hybrid DFT (HSE06) predicts that Sr₂TaNbO₇ (Amm2) has a theoretical band gap of 4.05 eV.
DFT (PBEsol) gives InAl3P2Sb2 (R3m) a v_t (polycrystal) of 2.825 km s⁻¹ and a Θ_D (elastic) of 317.0 K.
DFT (PBEsol) predicts that Al₄Se₃STe₂ (Cm) has a bulk modulus B of 25 GPa.
hybrid DFT (HSE06) predicts that the (110) surface of SrCaAuAl (Amm2) (6.2 Å film) has an electron work function of 3.11 eV.
r²SCAN-L gives an ultrathin sheet of ordered WS₁.₅Te₀.₅ (C2/m) (N = 2 layers) a theoretical minimum direct band gap of 1.595 eV.
hybrid DFT (HSE06) gives a (100)-oriented surface of CdSe (cadmium selenide) (Pmmn) (8.6 Å thick) a mean nearest-neighbour distance of 2.614 Å, a height difference between the highest and lowest nuclei in the film of 6.940 Å and a minimum interatomic distance of 2.581 Å.
r²SCAN+SOC predicts that YSc2InN (P4/mmm) has a density of states N(E) averaged over approximately E_F ± 0.4 eV of 0.472 states/eV per atom.
optB88-vdW predicts that Li substituting for Si in Ru2Si (Pnma) (1 in 8) has a density of states N(E) averaged over approximately E_F ± 0.4 eV of 0.888 states/eV per atom.
hybrid DFT (HSE06) predicts that ordered Mg₀.₅Cd₀.₅S (Cm) has a theoretical minimum direct band gap of 3.151 eV.
hybrid DFT (HSE06) predicts that a (100)-oriented ZrSnO₄ surface (I4̄m2) (9.9 Å thick) has a mean nearest-neighbour distance of 2.008 Å, a height difference between the highest and lowest nuclei in the film of 8.499 Å and a minimum interatomic distance of 1.915 Å.
DFT (r2SCAN) gives the Va_B⁰ defect (site 1 of 4) in AlB₂N₃ (Pm) (48-atom supercell) an average outward displacement of the defect's nearest neighbors of 0.185 Å and a maximum host-atom displacement Δr_max of 0.272 Å.
DFT (PBEsol) gives Rb3CrF6 (Fm-3m) a magnetic moment of 0.30 Bohr magnetons per atom.
sX-LDA gives WSTe (Pm) an average electron effective mass of 0.52 mₑ.
DFT (r2SCAN) predicts that a (010)-oriented Ag₃Zn₃Al₂ surface (C2/m) (4.6 Å thick) has a density of states N(E) averaged over approximately E_F ± 0.2 eV of 0.439 states/eV per atom.
mBEEF gives Zr substituting for Sc in ScO2 (C2/m) (1 in 8) a total spin magnetic moment of the cell of 1 μ_B and a highest spin magnetic moment among all atomic sites of 0.242 μ_B.
DFT (r2SCAN) predicts that a (110)-oriented WNi₂ surface (Immm) (8.5 Å thick) has a mean nearest-neighbour distance of 2.515 Å, a height difference between the highest and lowest nuclei in the film of 6.261 Å and a minimum interatomic distance of 2.507 Å.
DFT (PBEsol) gives NbMnAu₂ (P4/mmm) a density of states N(E) averaged over approximately E_F ± 0.4 eV of 0.744 states/eV per atom and a highest spin magnetic moment among all atomic sites of 3.771 μ_B.
N12-SX predicts that a (001)-oriented ordered PbS₀.₇₅Se₀.₂₅ surface (P2₁/m) (11.9 Å thick) has an EA of 2.71 eV.
SG4 gives the S_Se defect (site 1 of 3) in MgCu₂SiSe₄ (Pmn2₁) (substitution level 1/16) an energy of substitution of -0.36 eV.
PBEsol+DMFT gives Fe3ZnAl4 (P4/mmm) a largest screened d-shell local moment in the paramagnetic phase of 0.966 μ_B and a largest equal-time local magnetic moment of any d shell of 1.884 μ_B.
DFT (PBEsol) predicts that the Co_Ni defect (site 3 of 3) in Pt₂PdNi₃ (C2) (substitution level 1/18) has a density of states N(E) averaged over approximately E_F ± 0.4 eV of 1.443 states/eV per atom, a spin polarization near the Fermi level of -47.22 %, a total spin magnetic moment of the cell of 19.94 μ_B and a highest spin magnetic moment among all atomic sites of 1.875 μ_B.
HISS predicts that a thin (112̄0)-oriented layer of Ag₅Al (around 9 Å thick, {110} surface in the parent cubic setting, substitutional Cd on the outermost Ag sites) has a theoretical band gap of 0.00 eV.
r²SCAN+D3(BJ) gives a (112̄0)-oriented Ga₂Al₂NP₃ surface (R3m) (5.5 Å thick) an E_vac − E_VBM of 5.59 eV.
hybrid DFT (HSE06) gives Zn₃S₂Se (I4̄m2) a theoretical largest spacing between adjacent energy levels near the Fermi level of 2.844 eV and a theoretical E_LUMO − E_HOMO of 2.844 eV.
MS-B86bl predicts that a neutral Nb vacancy in SrNbO3 (R-3c) (40-atom cell, from the pure elements) (remark: doubtful: it includes the strain energy of another functional's geometry) has a defect formation energy of 1.14 eV.
DFT (r2SCAN) gives the (100) surface of AgCu2Al (Pmmn) (4.3 Å film) a surface energy per unit area of 1.21 J/m^2.
DFT (r2SCAN) gives Ca₃MgGe₈O₂₀ (Pm) a mixing enthalpy with respect to Pbam CaGe₂O₅ and Pbam MgGe₂O₅ of 4.699 meV per atom.
HSE12 predicts that the (0001) surface of VRh3 (P63/mmc) (6.4 Å film) has a theoretical band gap of 0.00 eV.
vdW-DF2 predicts that TiNbGe (I4/mmm) (remark: doubtful: it includes the strain energy of another functional's geometry) has a ΔE_f of -0.30 eV/atom.
DFT (r2SCAN) predicts that a (100)-oriented Ti₂TaNi₂Al₅ surface (P4/mbm) (8.6 Å thick) has an electron work function of 4.06 eV.
r²SCAN+D3(BJ)+SOC predicts that a (112̄0)-oriented Zr₃NbGa₂C₂ surface (P3m1) (8.1 Å thick) has an electron work function of 2.99 eV.
HISS gives a (101̄0)-oriented surface of Sc₂S₃ (scandium sesquisulfide) (R3̄c) (3.7 Å thick) a theoretical band gap of 3.99 eV. Measurements on bulk Sc2S3 (Fddd) find a band gap of 2.8 eV.